[r²SCAN] GaIn2N3 in P31m, neutral In on the Ga site (In_Ga), 36-atom simulation cell: calculated widest DOS gap near the Fermi level EF = 0.482 eV, calculated highest occupied to lowest unoccupied eigenvalue gap = 0.482 eV
[HSE06] Hf8C2N3 in C2/m, (110) surface, 11.0 Å film: work function φ = 3.05 eV
[HSE06] CuLaS2 in P21/c, substitutional Cd impurity at the Cu site (Cd_Cu), 12.5% Cd substitution: calculated widest DOS gap near the Fermi level EF = 1.401 eV, calculated highest occupied to lowest unoccupied eigenvalue gap = 0.000 eV
[BEEF-vdW] ZrTaC2 in P3m1, neutral Zr vacancy (site 2 of 3), 36-atom cell: electronic density of states near the Fermi level (within about 0.4 eV) = 0.284 states/eV per atom